First-principles data

optB88-vdW run on FeB-type TiSi (space group Pnma), at 20 GPa finished: density of states within about 0.2 eV of the Fermi energy = 0.270 states/eV per atom
LDA run on CuAu-I-type GaSb₀.₅As₀.₅, +1.6% biaxial strain in the (110) plane, other dimensions held (remark: without LO-TO splitting) finished: highest Γ-point phonon frequency = 240 cm⁻¹
GGA-PBEsol run on Ag3 Au1 (space group Cmmm), on the lattice of Ag3In finished: mean NN distance = 2.840 angstrom, Au-site bond length averaged over the 10 nearest neighbours = 2.934 angstrom
LDA (VWN) run on FeNi2Ge (space group P4/mmm), +2% biaxial strain in the (001) plane, other dimensions held (remark: not the ground state) finished: density of states within about 0.2 eV of the Fermi energy = 0.888 states/eV per atom, mean magnitude of the group velocity on the Fermi surface = 1.850 10⁵ m/s, spin polarization around the Fermi energy = -68.48 %, largest local magnetic moment (spin contribution) = 2.074 μ_B
GGA-PBEsol run on BiSb3Se3Te3, sheet, +2.4% biaxial strain in its plane finished: mean NN distance = 2.905 angstrom, thickness d from the bottommost to the topmost atom = 6.940 angstrom, smallest first-neighbour distance of bismuth = 2.901 angstrom, first-shell Bi bond distance (max.) = 3.110 angstrom
rigid-ion Morse (force field) run on ordered Ca₀.₅Sr₀.₅TiO₃ (space group Amm2) (remark: doubtful; without LO-TO splitting) finished: highest Γ-point phonon frequency = 747 cm⁻¹
PBE+U run on Cr2 O7 Sn2 (space group I4₁/amd) finished: mean atomic volume = 11.8 A^3/atom
GGA-PBE run on Mo1 S2, ultrathin sheet, on the lattice of TaS2 finished: electron work function = 5.28 eV
rSCAN run on NbW2Mo2 (space group Fmm2), -0.75% biaxial strain in the (001) plane finished: density of states within about 0.2 eV of the Fermi energy = 0.444 states/eV per atom
GGA-PBE run on MgZn5O6 (space group Cm), -1.6% biaxial strain in the (001) plane finished: first-shell O bond distance (max.) = 2.010 angstrom, lattice strain perpendicular to the (001) planes = 1.755 %
r²SCAN run on hcp Li (space group P63/mmc) finished: density of states within about 0.2 eV of the Fermi energy = 0.450 states/eV per atom, mean magnitude of the group velocity on the Fermi surface = 8.591 10⁵ m/s
LDA run on rutile SnO2 (space group P42/mnm), -3% uniaxial strain along [001], other dimensions held finished: E_strain = 14.84 meV/atom, uniaxial stress (+ tensile, − compressive) = -13.96 GPa